Simulation summary

At the transition-state theory on HSE06-D3(BJ)//r2SCAN+rVV10 with a ωB97M-V cluster correction level, the etch step (*Si)2(*SiH)SiF + HF(g) → (*Si)(*SiH)SiF2 + *SiH (HF breaking the Si-Si back bond; biaxially strained by +2%) on Si(100)-(2×1):H with one H per dimer atom (simulation box with 1.23 nm² in-plane area) (remark: r2SCAN+rVV10 missed its lab check on barriers) shows a log base 10 of the number of barrier crossings per second per open site from the gas at 25 °C and 1 Torr of -18.9, a log base 10 of the number of barrier crossings per second per open site from the gas at 250 °C and 1 Torr of -9.5, a log base 10 of the number of barrier crossings per second per open site from the gas at 600 °C and 1 Torr of -4.4, a common logarithm of the rate coefficient in s⁻¹ for crossing the barrier from the adsorbed state at 25 °C of -14.9, a common logarithm of the rate coefficient in s⁻¹ for crossing the barrier from the adsorbed state at 250 °C of -3.4 and a common logarithm of the rate coefficient in s⁻¹ for crossing the barrier from the adsorbed state at 600 °C of 2.8.
At the transition-state theory on rev-vdW-DF2//r2SCAN+rVV10 level, the etch step (*O)3Si(OH) + HF(g) → (*O)3SiF + H2O(g) (HF replacing OH) on non-crystalline SiO2 with free OH at an areal density of 1.4 nm⁻² (reacting Si initially has O nearest neighbors at 1.62, 1.63, 1.65 and 1.66 Å and loses its bond to the one at 1.62 Å, 1.45 nm² cell) (remark: r2SCAN+rVV10 missed its lab check on barriers; one patch of a glass that a learned potential made; one site of one small amorphous model; the surface is metastable, as it has a lower form) shows a log base 10 of the number of barrier crossings per second per open site from the gas at 25 °C and 1 Torr of -6.2, a log base 10 of the number of barrier crossings per second per open site from the gas at 250 °C and 1 Torr of -2.6, a log base 10 of the number of barrier crossings per second per open site from the gas at 600 °C and 1 Torr of -0.6, a common logarithm of the rate coefficient in s⁻¹ for crossing the barrier from the adsorbed state at 25 °C of -3.2, a common logarithm of the rate coefficient in s⁻¹ for crossing the barrier from the adsorbed state at 250 °C of 3.1 and a common logarithm of the rate coefficient in s⁻¹ for crossing the barrier from the adsorbed state at 600 °C of 6.5.